DFT results

Formula & Case & Theory & Remark & Shortest bond length O-Ti [Å] & Longest bond length O-Ti [Å] & Bond length O-Ti (to the adsorbate) [Å] \\
\hline
bare, unpassivated (101) surface of the anatase polymorph of TiO$_{2}$ & surface O atom (bonded to 3 Ti, and to Ti of the adsorbate; 0.5 Å below the adsorbate-free surface's top heavy atom) beside the adsorbed product of the step Ti(OiPr)4 → Ti(OiPr)3* + OiPr*, at a coverage of 0.86/nm² & r2SCAN+rVV10 & the product may have lower forms & 2.01 & 2.10 & 2.12 \\